First-principles data

Formula & Case & Method & Formed Mg-O bond length in the final state (FS) [Å] \\
\hline
OH-terminated α-cristobalite SiO2(101), 4.9 single SiOH/nm² & reaction O-Mg(C5H5)* + H2O → O-Mg(OH)* + CpH (co-reactant's ligand exchange; following O-H* + MgCp2 → O-Mg(C5H5)* + CpH; the grafted Mg is bonded to one O and one OH of the surface), 1.63 nm² cell & r2SCAN+rVV10 & 1.84 \\